At the r2SCAN meta-GGA level, CuIr2B2 (No. 164) shows an enthalpy of formation of -0.08 eV per atom.
According to r2SCAN meta-GGA, Y4O6F2 (No. 12) has a D_calc of 5.22 g/cm³ and a cohesive energy of 6.66 eV per atom.